Computed values

Q: What does r2SCAN+SOC give for Rh2ZnIn2 in P4/mbm?
A: The N(E) within ~0.2 eV of E_F is 0.386 states/eV per atom.

Task: estimate the r2SCAN+SOC result for a neutral germanium self-interstitial in Ba2Ag4SnGe3 in P-4m2 (30-atom cell).
Answer: N(E) within ~0.4 eV of E_F 0.386 states/eV per atom

Task: estimate the HISS result for Ge substituting for Al in NiCu2Al in P4/mmm (1 in 8).
Answer: N(E) within ~0.4 eV of E_F 0.306 states/eV per atom

Q: What does r2SCAN+D3(BJ) give for a nanosheet of VSn2Se6 in P-31m (2 layers)?
A: The electron work function is 5.85 eV.